According to PBEsol, cubic zinc telluride (+1.5% shear strain between [001] and [110]) has an E(ε) − E(0) of 0.626 meV per atom and a shearing stress (τ) of 0.486 GPa.

At the N12 level, In3BN3P (space group P3m1) (+2% biaxial strain in the (11-20) plane) shows an E(ε) − E(0) of 9.701 meV per atom and a mean in-plane stress (negative in compression) of 5.471 GPa.